reaction Ru(C6H6)(chd)* + O* → Ru(cyclo[CCHCHCHCHCH])(chd)* + OH* on Ru(0001), chd: 1,3-cyclohexadiene
functional: rev-vdW-DF2
C-H distance in the transition state (breaking bond): 1.53 Å
H-O distance in the transition state (forming bond): 1.14 Å
magnitude of the transition state's imaginary frequency (rigid slab): 879 cm-1
net Bader charge on the adsorbate in the transition state: -0.85 e
zero-point correction to the forward barrier: -0.16 eV

Re in P63/mmc, hexagonal, intrinsic I_1 fault on the (0001) plane
functional: LDA on r2SCAN geometries
remark: not checked against measurements
fault energy: 70.0 mJ/m²

reaction MoO(OH)2(g) → Mo(OH)2(g) + O(g)
functional: PBE0-D3(BJ)//ωB97X-D3(BJ)
remark: not checked against measurements; a ground state's spin is unsure
bond dissociation energy at 0 K: 6.51 eV

the gas-phase addition WOF4 + BH3 → WH(BH2O)F4
functional: ωB97M-V//ωB97X-D3(BJ)
remark: not checked against measurements
reaction enthalpy at 298 K: -24.8 kJ/mol
Gibbs energy of reaction at 100 °C and 1 bar: 19.0 kJ/mol
Gibbs energy of reaction at 200 °C and 1 bar: 31.5 kJ/mol
Gibbs energy of reaction at 300 °C and 1 bar: 43.9 kJ/mol
Gibbs energy of reaction at 400 °C and 1 bar: 56.3 kJ/mol

Rh(CH2CHCCH2) adsorbed on the Rh(211) surface
functional: r2SCAN+rVV10//rev-vdW-DF2
remark: the same calculation in rev-vdW-DF2 missed its lab check; the slab's lower magnetic state isn't used
formation energy (against Rh(s), CH4(g) and H2(g)): 3.38 eV

β-Ga2O3, C–vacancy defect pair (C_{O}–Va_{O}), charge +1, spin 1/2, on the O site with 3 Ga at a mean 1.91 Å and the O site with 4 Ga at a mean 2.01 Å, about Cs symmetry, nucleus: Ga with 4 O at 1.79 to 2.04 Å, part of the defect, 4.96 Å from the atom with the most spin
functional: PBEsol on HSE06 geometries
remark: this charge is never the stable one; the isotropic part lacks core polarization
isotropic ⁶⁹Ga hyperfine coupling a: 0.16 MHz
axial ⁶⁹Ga hyperfine coupling b (A∥ = a + 2b): 0.13 MHz

SrTiO3 (perovskite, 4 f.u. cell, 1 Mg in place of Ti, 2 La in place of Sr), most favorable arrangement found, cell and ions relaxed, space group P1, pseudo-cubic axes with a ≤ b ≤ c, monodomain fixed-strain response at 0 K
functional: LDA
remark: the same calculation in r2SCAN+rVV10 missed its lab check; the cell is polar, so this may be a frozen ferroelectric's response; omits the quantum motion that keeps real SrTiO3 non-polar
lowest principal static permittivity: 53.0
middle principal static permittivity: 68.1
highest principal static permittivity: 99.9

freestanding (010)-oriented Hf0.5Zr0.5O2 thin film 6 cation layers thick, cut from the ferroelectric orthorhombic Pca2_1 phase, P ∥ c, alternating Hf/Zr planes, 1×2 cell, clean
functional: r2SCAN+rVV10
remark: not checked against measurements; it may have no barrier to the lower form; only metastable
polar displacement in the film's middle as a share of the bulk's (along the bulk's direction): 110 %
polar displacement of the cations relative to the anions in the film's middle (in-plane magnitude): 0.316 Å
polar displacement of the cations relative to the anions in the film's middle (out-of-plane magnitude): 0.000 Å